| Formula | Space group | Functional | Result |
|---|---|---|---|
| tetragonal Hf₃MnFe₂ | P4/mmm, #123 | r²SCAN | magnitude of m_s(Mn) with SOC 2.90 Bohr magnetons; magnitude of m_s(Fe) with SOC 1.19 Bohr magnetons |
| trigonal Cs₃AgMg₂Br₈ | P-3m1, #164 | r2SCAN+rVV10 | mean Cs Bader volume 40.4 Å^3; mean Ag Bader volume 19.8 Å^3; mean Mg Bader volume 6.4 Å^3; mean Br Bader volume 43.7 Å^3 |
| monoclinic Ba₄YNp₃O₁₂ | C2/m, #12 | r2SCAN+U | magnetization M 0.00 μB per atom |
| Pt2VAl | P4/mmm | r²SCAN | ρ × λ (worst axis) 27.7 ×10⁻¹⁶ Ω m² |